Crystal, System, Method, Remark, Reverse barrier [eV]
a Si dangling bond (backed by three O) near the interface of SiO2 on Si(110), "4.3 Å into the amorphous SiO2 from interface 2, total charge 0, reaction: Si• + H2O → Si-OH + H", RPBE, "one path at one site in one model; an end point may not be fully relaxed; more than one step, with one saddle converged; the path dips below its end; not checked against measurements", 0.28